Compound & Symmetry & Case & Theory & Remark & Result \\
\hline
CaCd2S3 & Cmmm & - & PET-MAD-S 1.6 (machine-learned potential) & without LO-TO splitting & top zone-centre optical mode 321 cm-1 \\
BaO6BrCl & Cc & +1.6% biaxial strain in the (010) plane & GGA-PBEsol & - & calculated electronic band gap 4.14 eV \\
Mo3SnS8 & Pmm2 & - & rev-vdW-DF2 & - & average DOS within approximately ±0.4 eV of the Fermi level 0.222 states/eV per atom \\
Zn2PI & - & sheet & HSE06@PBE & - & calculated direct band gap 2.124 eV \\
VPt3S8 & P2/m & - & PBE+D3(BJ) & - & volume 17.4 Å³/atom \\
Cr2CoGa & Fm-3m, #225 & at 6 GPa & r²SCAN & - & average DOS within approximately ±0.2 eV of the Fermi level 1.101 states/eV per atom; avg. Fermi velocity vF 2.311 10⁵ m/s; spin polarization near EF 59.56 %; largest on-site spin moment 2.713 Bohr magnetons \\
Cs2CdS2O6 & R-3m, #166 & - & SevenNet-0+D3(BJ) (machine-learned potential) & without LO-TO splitting & top zone-centre optical mode 921 cm-1 \\
TiVC2 & P4/mmm & - & GFN1-xTB (tight binding) & - & volume 9.0 Å³/atom \\
La4O4SSe & P2/m & +3.6% biaxial strain in the (001) plane, other dimensions held & GGA-PBEsol & doubtful & electron band mass 0.80 m_0 \\
PtAg2Cu3 & P4mm, #99 & - & DFT-LDA & - & volume 13.3 Å³/atom \\
Ru2PtNi & P2/m, #10 & at 3 GPa & GGA-PBE & - & average DOS within approximately ±0.2 eV of the Fermi level 1.525 states/eV per atom; avg. Fermi velocity vF 3.041 10⁵ m/s \\
Sr3ZrTi2O9 & P-3m1 & +2.25% shear strain between [11-20] and [0001] & optB88-vdW & - & hole effective mass (harmonic mean over directions) 1.240 m_0 \\